MACE-MPA-0 (machine-learned potential) run on Co3MoGe4 in R3 finished: bulk modulus B0 = 154 GPa
PET-OMat-S (machine-learned potential) run on WCrN2 in Imm2 finished: volume per atom = 9.4 Å3/atom
DFT-PBE run on YSc7N8 in C2/m finished: volume per atom = 11.9 Å3/atom
DFT-PBEsol run on NbZrLaKO6 in F-43m, at 2.5 GPa finished: volume per atom = 13.2 Å3/atom